Calculated properties

Si(001)-(2×1)-H surface with the in-plane lattice strained −1.5% from its unstrained value, reaction Si2H6(g) + H* → SiH3* + SiH4(g) (exchange with a surface group; the molecule's Si atom gives one of its own H atoms to the leaving group, and takes the surface's) at a surface Si atom, A = 2.29 nm² per surface cell / transition-state theory on HSE06-D3(BJ)//r2SCAN+rVV10 (remark: not checked against measurements) / log10 of the reaction rate per free site in s⁻¹ from the gas at 1 Torr and 400 °C -8.1 / log10 of the reaction rate per free site in s⁻¹ from the gas at 1 Torr and 600 °C -5.6 / log10 of the reaction rate per free site in s⁻¹ from the gas at 1 Torr and 800 °C -4.0 / log10 of the reaction rate per free site in s⁻¹ from the gas at 1 Torr and 1000 °C -2.9 / log10 of the surface reaction rate constant in s⁻¹, starting from the adsorbed state, at 400 °C -1.0 / log10 of the surface reaction rate constant in s⁻¹, starting from the adsorbed state, at 600 °C 2.2
α-cristobalite SiO2(101) terminated by 4.9 non-geminal single silanol groups per nm², reaction O-Hf(C5H5)(NMe2)2* + H2S → O-Hf(C5H5)(NMe2)(SH)* + HNMe2 (co-reactant's ligand exchange; following O-H* + HfCp(NMe2)3 → O-Hf(C5H5)(NMe2)2* + HNMe2; the grafted Hf is bonded to one O of the surface), A = 1.63 nm² per surface cell / transition-state theory on r2SCAN+rVV10 (remark: this method missed its lab check on barriers; a lower path may exist) / log10 of the reaction rate per free site in s⁻¹ from the gas at 1 Torr and 100 °C -0.1 / log10 of the reaction rate per free site in s⁻¹ from the gas at 1 Torr and 200 °C 0.5 / log10 of the reaction rate per free site in s⁻¹ from the gas at 1 Torr and 300 °C 1.0 / log10 of the reaction rate per free site in s⁻¹ from the gas at 1 Torr and 400 °C 1.3 / log10 of the surface reaction rate constant in s⁻¹, starting from the adsorbed state, at 100 °C 4.9 / log10 of the surface reaction rate constant in s⁻¹, starting from the adsorbed state, at 200 °C 6.6
Ge(110) surface with each topmost Ge atom bonded to one H atom, etch step (*Ge)(*GeH)2GeH + HCl(g) → (*Ge)(*GeH)GeHCl + *GeH2 (HCl breaking the Ge-Ge chain bond), simulation cell of 1.36 nm² / transition-state theory on HSE06-D3(BJ)//r2SCAN+rVV10 (remark: r2SCAN+rVV10 missed its lab check on barriers) / log10 of the reaction rate per free site in s⁻¹ from the gas phase at 1 Torr and 25 °C -27.6 / log10 of the reaction rate per free site in s⁻¹ from the gas phase at 1 Torr and 250 °C -14.3 / log10 of the reaction rate per free site in s⁻¹ from the gas phase at 1 Torr and 600 °C -7.0 / log10 k (k in s⁻¹, reaction from the adsorbed state, 25 °C) -21.3 / log10 k (k in s⁻¹, reaction from the adsorbed state, 250 °C) -6.9
H-passivated Si(001)-2×1, reaction GeCl2(g) + H* → GeHCl2* (insertion in a surface bond) at a surface Ge atom next to Ge, in-plane supercell area of 2.36 nm² / transition-state theory on rev-vdW-DF2//r2SCAN+rVV10 (remark: not checked against measurements) / log10 of the reaction rate per free site (s⁻¹) from the gas phase at 1 Torr and 400 °C -3.2 / log10 of the reaction rate per free site (s⁻¹) from the gas phase at 1 Torr and 600 °C -2.1 / log10 of the reaction rate per free site (s⁻¹) from the gas phase at 1 Torr and 800 °C -1.4 / log10 of the reaction rate per free site (s⁻¹) from the gas phase at 1 Torr and 1000 °C -0.9 / base-10 logarithm of the forward reaction rate constant (s⁻¹) from the adsorbed complex at 400 °C 4.0 / base-10 logarithm of the forward reaction rate constant (s⁻¹) from the adsorbed complex at 600 °C 6.0
otherwise hydrogen-covered 4H-SiC(11-20), reaction PH3(g) → PH2* + H* (dissociative adsorption; PH2 goes to the Si atom and H to the C atom) at two bonded surface atoms (bare Si and bare C), A = 1.07 nm² per surface cell / transition-state theory on rev-vdW-DF2//r2SCAN+rVV10 (remark: r2SCAN+rVV10 missed its lab check on barriers) / log10 of the reaction rate per free site in s⁻¹ from the gas at 1 Torr and 1100 °C 3.6 / log10 of the reaction rate per free site in s⁻¹ from the gas at 1 Torr and 1350 °C 3.6 / log10 of the reaction rate per free site in s⁻¹ from the gas at 1 Torr and 1600 °C 3.6 / log10 of the surface reaction rate constant in s⁻¹, starting from the adsorbed state, at 1100 °C 11.5 / log10 of the surface reaction rate constant in s⁻¹, starting from the adsorbed state, at 1350 °C 11.8 / log10 of the surface reaction rate constant in s⁻¹, starting from the adsorbed state, at 1600 °C 12.0
β-Si3N4(0001) surface terminated with 6.0 F and 6.0 NH per nm², ligand transfer F* + SiCl4 → Cl* + SiFCl3, which hands Cl to a top Si atom (originally bonded to 3 N and 1 F), surface area of 1.50 nm² per cell / transition-state theory on rev-vdW-DF2//r2SCAN+rVV10 (remark: r2SCAN+rVV10 missed its lab check on barriers) / log10 of the reaction rate per free site (s⁻¹) from the gas at 1 Torr and 150 °C -23.4 / log10 of the reaction rate per free site (s⁻¹) from the gas at 1 Torr and 250 °C -18.7 / log10 of the reaction rate per free site (s⁻¹) from the gas at 1 Torr and 350 °C -15.5 / log10 of the surface reaction rate constant in s⁻¹ at 150 °C, from the adsorbed state -15.6 / log10 of the surface reaction rate constant in s⁻¹ at 250 °C, from the adsorbed state -10.4 / log10 of the surface reaction rate constant in s⁻¹ at 350 °C, from the adsorbed state -6.9
hydroxylated (001) surface of monoclinic HfO2, bearing 7.6 bridging OH groups per square nanometre, reaction O-Hf(NEtMe)3* + H2O → O-Hf(NEtMe)2(OH)* + HNEtMe (co-reactant's ligand exchange; following O-H* + Hf(NEtMe)4 → O-Hf(NEtMe)3* + HNEtMe; the grafted Hf is bonded to two O and one OH of the surface), A = 1.06 nm² per surface cell / transition-state theory on RPBE//r2SCAN+rVV10 (remark: r2SCAN+rVV10 missed its lab check on barriers; a higher saddle may lie on the way; the barrier may be largely the molecule's release from another site) / log10 of the reaction rate per free site in s⁻¹ from the gas at 1 Torr and 100 °C -12.4 / log10 of the reaction rate per free site in s⁻¹ from the gas at 1 Torr and 200 °C -9.4 / log10 of the reaction rate per free site in s⁻¹ from the gas at 1 Torr and 300 °C -7.4 / log10 of the reaction rate per free site in s⁻¹ from the gas at 1 Torr and 400 °C -6.0 / log10 of the surface reaction rate constant in s⁻¹, starting from the adsorbed state, at 100 °C -4.0 / log10 of the surface reaction rate constant in s⁻¹, starting from the adsorbed state, at 200 °C -0.5
HfF4(100) surface, ligand transfer F* + HCl → Cl* + HF, which hands Cl to a top Hf atom (originally bonded to 6 F), surface area of 1.52 nm² per cell / transition-state theory on ωB97M-V//r2SCAN+rVV10 (remark: r2SCAN+rVV10 missed its lab check on barriers; the products lie above the transition state) / log10 of the reaction rate per free site (s⁻¹) from the gas at 1 Torr and 150 °C 2.0 / log10 of the reaction rate per free site (s⁻¹) from the gas at 1 Torr and 250 °C 2.0 / log10 of the reaction rate per free site (s⁻¹) from the gas at 1 Torr and 350 °C 2.1 / log10 of the surface reaction rate constant in s⁻¹ at 150 °C, from the adsorbed state 5.4 / log10 of the surface reaction rate constant in s⁻¹ at 250 °C, from the adsorbed state 6.8 / log10 of the surface reaction rate constant in s⁻¹ at 350 °C, from the adsorbed state 7.8